First-principles data

formula & symmetry & system & method & remark & result \\
\hline
BaCu & R-3m & Y substituting for Ba, 1 in 14 & r2SCAN+SOC & doubtful: it includes the strain energy of another functional's geometry & substitutional energy 0.17 eV \\
UPdSb2 & P4/nmm, tetragonal & neutral point defect Pd(i), 32-atom cell, from the pure elements & mBEEF & doubtful: it includes the strain energy of another functional's geometry & defect formation enthalpy ΔHf -0.13 eV \\
BiAs3 & R-3m & (0001) surface, 7.3 Å film & r2SCAN meta-GGA & doubtful: the gap is so narrow that the bands may be crossed or inverted & calculated band gap Eg 0.12 eV \\
ordered CoGa0.8Al0.2 & P4/mmm, tetragonal & (101)-oriented surface, 5.6 Å film & DFT (PBEsol) & - & calculated band gap Eg 0.00 eV \\